Simulation summary

formula	symmetry	method	result	measured
Ti4H3	I-43d	DFT-PBEsol	V/N 11 A^3/atom	-
BaLaCo$_2$O$_5$	P4/mmm	DFT (r2SCAN)	V/N 13 A^3/atom	-
PbSc2O4	Cmcm	hybrid DFT (HSE06)	computed smallest valence-to-conduction band separation at the same k-point 3.67 eV	-
CsTaSe5	C2	r2SCAN+rVV10	ΔH$_f$ -0.8 eV/atom	-
Sc$_3$Ru$_2$Si$_3$	Cmcm	DFT-PBE	mass density 5.16 g/cm³; E$_{compound}$ − E$_{competing}$ phases 9 meV per atom; cohesion energy 5.83 eV/atom; DOS at E$_F$ 0.40 per eV per atom	-
Li2Ba2MnO4F3	P-421m	DFT (r2SCAN)	V/N 15 A^3/atom	-
Na$_5$TlSe$_4$	C2	DFT (r2SCAN)	mass density 3.76 g/cm³; cohesion energy 2.78 eV/atom	-
BaMgTe$_2$	Pnma	hybrid DFT (HSE06)	computed energy gap 2.3 eV	-
rhombohedral Cr$_2$S$_3$	R$\bar{3}$	DFT (r2SCAN)	mass density 3.86 g/cm³; E$_{compound}$ − E$_{competing}$ phases -52 meV per atom; cohesion energy 4.21 eV/atom	density = 3.77 g/cm³ (rhombohedral); Cr2S3 (phase not stated): cohesive energy = 4.05 eV per atom (heats of formation)
Fe2Sc3Ga3S12	P63	DFT (r2SCAN)	computed energy gap 0.2 eV	-
CsCrBr$_3$	C2/c	r2SCAN+U	mass density 4.24 g/cm³; E$_{compound}$ − E$_{competing}$ phases -31 meV per atom	-
NaIn$_4$Br$_5$	Pmma	hybrid DFT (HSE06)	computed smallest valence-to-conduction band separation at the same k-point 1.68 eV	-
double perovskite Ca2CoTaO6	-	DFT-PBE	magnetic moment 0.0 Bohr magnetons per atom	-
RbPaSe3	P63/mmc	r2SCAN+rVV10	V/N 34 A^3/atom	-
Be$_9$BO$_9$N	Cm	DFT (r2SCAN)	V/N 7 A^3/atom	-
UTa$_4$Si$_3$	I4/mcm	DFT-PBE	max. atomic moment 0.45 μB; magnetization 0.05 T; magnitude of the spin polarization at the Fermi level 35 %; min(E$_{non}$-FM) − E$_{FM}$ 2 meV per magnetic atom	-